{"formula": "SrNiGe3(1 0 0) surface", "sg": "I4mm", "case": "4.3 Å film", "xc": "rev-vdW-DF2", "density of states within about 0.2 eV of the Fermi energy [states/eV per atom]": 0.724}